{"formula": "the gas-phase dissociative electron attachment e⁻ + Si(OH)(OtBu) → Si(OH)⁻ + OtBu", "xc": "PBE0-D3(BJ)//ωB97X-D3(BJ)", "remark": "not checked against measurements", "thermodynamic threshold energy at 0 K [eV]": 4.12}
{"formula": "TeF₃⁻ + F dissociation channel of electron attachment to an isolated TeF₄ molecule", "xc": "r²SCAN-D4//ωB97X-D3(BJ)", "remark": "not checked against measurements", "thermodynamic threshold energy at 0 K [eV]": 1.56}
{"formula": "gas-phase dissociative electron attachment e⁻ + InMe2(NMe3) → InMe(NMe3) + CH3⁻", "xc": "PBE0-D3(BJ)//ωB97X-D3(BJ)", "remark": "not checked against measurements", "thermodynamic threshold energy at 0 K [eV]": 1.36}
{"formula": "gas-phase DEA pathway from SiCl₂(NCO) to the fragment anion NCO⁻ and its neutral counterpart SiCl₂", "xc": "B2GP-PLYP-D3(BJ)//ωB97X-D3(BJ)", "remark": "not checked against measurements", "thermodynamic threshold energy at 0 K [eV]": -0.28}
{"formula": "MoHF₂⁻ + F dissociation channel of electron attachment to an isolated MoHF₃ molecule", "xc": "B2GP-PLYP-D3(BJ)//ωB97X-D3(BJ)", "remark": "not checked against measurements", "thermodynamic threshold energy at 0 K [eV]": 3.87}
{"formula": "electron-attachment-induced cleavage of vapor-phase SnH₂(PH₃) into neutral SnH(PH₃) and the atomic hydrogen anion", "xc": "PBE0-D3(BJ)//ωB97X-D3(BJ)", "remark": "not checked against measurements", "thermodynamic threshold energy at 0 K [eV]": 1.98}
{"formula": "H⁺ ejection from gaseous CHF=CH under electron impact (products: C₂HF + H⁺ + 2 e⁻)", "case": "parent molecule: 2-fluorovinyl radical", "xc": "r²SCAN-D4//ωB97X-D3(BJ)", "remark": "not checked against measurements", "thermodynamic threshold energy at 0 K [eV]": 15.92}
{"formula": "gas-phase ion-pair formation e⁻ + MoCl5(NMe3) → MoCl5⁻ + NMe3⁺ + e⁻", "xc": "PBE0-D3(BJ)//ωB97X-D3(BJ)", "remark": "not checked against measurements", "thermodynamic threshold energy at 0 K [eV]": 4.32}
{"formula": "dissociative attachment of an electron to an isolated Ir(OAc) molecule yielding OAc⁻ and atomic Ir", "xc": "B2GP-PLYP-D3(BJ)//ωB97X-D3(BJ)", "remark": "not checked against measurements; a ground state's spin is unsure", "thermodynamic threshold energy at 0 K [eV]": -0.10}
{"formula": "MoI₃⁻ + I dissociation channel of electron attachment to an isolated MoI₄ molecule", "xc": "ωB97M-V//ωB97X-D3(BJ)", "remark": "not checked against measurements; unsure, as CCSD(T) disagrees", "thermodynamic threshold energy at 0 K [eV]": -1.13}
{"formula": "gas-phase dissociative ionization e⁻ + InMe2(OCH2CF3) → InMe(OCH2CF3) + CH3⁺ + 2 e⁻", "xc": "PBE0-D3(BJ)//ωB97X-D3(BJ)", "remark": "not checked against measurements", "thermodynamic threshold energy at 0 K [eV]": 12.57}
{"formula": "gas-phase dissociative ionization e⁻ + PCl2(OEt) → PCl2⁺ + OEt + 2 e⁻", "xc": "PBE0-D3(BJ)//ωB97X-D3(BJ)", "remark": "not checked against measurements; a structure keeps a stray imaginary mode", "thermodynamic threshold energy at 0 K [eV]": 12.21}
{"formula": "gas-phase DEA pathway from InCl(OH) to the fragment anion OH⁻ and its neutral counterpart InCl", "xc": "B2GP-PLYP-D3(BJ)//ωB97X-D3(BJ)", "remark": "not checked against measurements", "thermodynamic threshold energy at 0 K [eV]": -0.19}
{"formula": "gas-phase ion-pair formation e⁻ + MgCp(SH) → MgCp⁺ + SH⁻ + e⁻", "xc": "PBE0-D3(BJ)//ωB97X-D3(BJ)", "remark": "not checked against measurements", "thermodynamic threshold energy at 0 K [eV]": 7.97}
{"formula": "gas-phase dissociative electron attachment e⁻ + MoMeF5 → MoMeF4⁻ + F", "xc": "PBE0-D3(BJ)//ωB97X-D3(BJ)", "remark": "not checked against measurements", "thermodynamic threshold energy at 0 K [eV]": 0.46}
{"formula": "the gas-phase dissociative ionization e⁻ + TaF5(CO) → TaF4(CO) + F⁺ + 2 e⁻", "xc": "PBE0-D3(BJ)//ωB97X-D3(BJ)", "remark": "not checked against measurements", "thermodynamic threshold energy at 0 K [eV]": 23.09}
{"formula": "gas-phase dissociative electron attachment e⁻ + Nb(O)Me3 → NbMe3 + O⁻", "xc": "B2GP-PLYP-D3(BJ)//ωB97X-D3(BJ)", "remark": "not checked against measurements", "thermodynamic threshold energy at 0 K [eV]": 6.92}
{"formula": "gas-phase ion-pair dissociation e⁻ + CoF₂Cl → CoF₂⁺ + Cl⁻ + e⁻", "xc": "B2GP-PLYP-D3(BJ)//ωB97X-D3(BJ)", "remark": "not checked against measurements", "thermodynamic threshold energy at 0 K [eV]": 9.54}
{"formula": "gas-phase ion-pair formation e⁻ + Ge(O)Me → GeO⁻ + CH3⁺ + e⁻", "xc": "CCSD(T)//ωB97X-D3(BJ)", "remark": "not checked against measurements", "thermodynamic threshold energy at 0 K [eV]": 10.07}
{"formula": "the gas-phase ion-pair formation e⁻ + MoO2Me → Mo(O)Me⁺ + O⁻ + e⁻", "xc": "B2GP-PLYP-D3(BJ)//ωB97X-D3(BJ)", "remark": "not checked against measurements", "thermodynamic threshold energy at 0 K [eV]": 12.84}
{"formula": "electron-induced heterolytic cleavage of gas-phase LaBr into the La cation and the Br anion", "xc": "CCSD(T)//ωB97X-D3(BJ)", "remark": "not checked against measurements; a ground state's spin is unsure; an atom's spin-orbit lowering may be too small", "thermodynamic threshold energy at 0 K [eV]": 6.75}
{"formula": "gas-phase ion-pair formation e⁻ + B(iPr)Cl2 → B(iPr)Cl⁺ + Cl⁻ + e⁻", "xc": "r²SCAN-D4//ωB97X-D3(BJ)", "remark": "not checked against measurements", "thermodynamic threshold energy at 0 K [eV]": 8.09}
{"formula": "gas-phase ion-pair formation e⁻ + Hdmamp → (CH3)2NCH2C(CH3)2⁺ (rearranged) + OH⁻ + e⁻", "case": "parent molecule: 1-dimethylamino-2-methyl-2-propanol", "xc": "B2GP-PLYP-D3(BJ)//ωB97X-D3(BJ)", "remark": "not checked against measurements", "thermodynamic threshold energy at 0 K [eV]": 7.63}
{"formula": "the gas-phase ion-pair formation e⁻ + SiCl2 → SiCl⁺ + Cl⁻ + e⁻", "xc": "B2GP-PLYP-D3(BJ)//ωB97X-D3(BJ)", "remark": "not checked against measurements", "thermodynamic threshold energy at 0 K [eV]": 8.15}